Computed values

According to GGA-PBEsol, Cs₄Sn₃PbCl₁₂ (Im3̄m, cubic) (remark: doubtful: the cell and its end members may not have kept one structure) has an energy of mixing from CsPbCl3 and CsSnCl3 in the Pm-3m structure of 0.878 meV/atom.